[HSE06 ΔSCF on r²SCAN+rVV10 geometries] α-cristobalite SiO2(101) slab with single (Q3) silanols at a coverage of 4.9 nm⁻², C atom (in C2H6Ga; bonded to 2 H, C and Ga) of the adsorbed product of the step O-GaEt2* → O-GaHEt* + CH2=CH2 (earlier: GaEt3 binds at O-H and loses Et as C2H6), areal coverage of 0.61 per square nanometer (remark: not checked against measurements; the product may have lower forms): core-level C 1s binding-energy shift (relative to C bonded to 2 H, C and Ga in gaseous GaEt3) = 0.05 eV
[r²SCAN ΔSCF on r²SCAN+rVV10 geometries] pristine AlN(10-10), C atom (in C2H5Zn; bonded to 2 H, C and Zn) of the adsorbed product of the step ZnEt2 → ZnEt* + Et*, areal coverage of 1.08 per square nanometer (remark: not checked against measurements; the product may have lower forms): core-level C 1s binding-energy shift (relative to C bonded to 2 H, C and Zn in gaseous ZnEt2) = -0.25 eV, initial-state part of the C 1s shift (relative to C bonded to 2 H, C and Zn in gaseous ZnEt2) = 1.00 eV, final-state (screening) part of the C 1s shift (relative to C bonded to 2 H, C and Zn in gaseous ZnEt2) = -1.25 eV
[HSE06 ΔSCF on r²SCAN+rVV10 geometries] clean a-HfO2 slab, C atom (in C3H9Si; bonded to 3 H and Si; C-Si 1.85 Å; one of 2 alike) of reacted SiMe3Cl (split into C3H9Si (on O) and Cl (on Hf)), areal coverage of 0.84 per square nanometer (remark: not checked against measurements; one small patch, and a learned potential made the glass; other products may be lower): core-level C 1s binding-energy shift (relative to C bonded to 3 H and Si in gaseous SiMe3Cl) = -1.14 eV
[r²SCAN ΔSCF on r²SCAN+rVV10 geometries] (-111)-oriented monoclinic ZrO2 after surface hydroxylation (4.5 × 10¹⁴ OH/cm² in bridging sites), C atom (in C7H11NZr; bonded to 3 H and N; one of 2 alike) of the adsorbed product of the step O-H* + O-Zr(C5H5)(NMe2)2* → (O)2Zr(C5H5)(NMe2)* + HNMe2 (earlier: ZrCp(NMe2)3 binds at O-H and loses NMe2 as HNMe2), areal coverage of 0.75 per square nanometer (remark: not checked against measurements; the product may have lower forms): core-level C 1s binding-energy shift (relative to C bonded to 3 H and N in gaseous ZrCp(NMe2)3) = -0.90 eV, initial-state part of the C 1s shift (relative to C bonded to 3 H and N in gaseous ZrCp(NMe2)3) = 0.17 eV, final-state (screening) part of the C 1s shift (relative to C bonded to 3 H and N in gaseous ZrCp(NMe2)3) = -1.07 eV
[RPBE ΔSCF on r²SCAN+rVV10 geometries] clean Ru(0001), C atom (bonded to 3 H and N; one of 4 alike) of intact adsorbed Hf(NEtMe)4, areal coverage of 0.63 per square nanometer (remark: not checked against measurements): core-level C 1s binding-energy shift (relative to C bonded to 3 H and N in gaseous Hf(NEtMe)4, a mean over 4 such atoms, after adding the adsorbate-free surface's work function) = -0.51 eV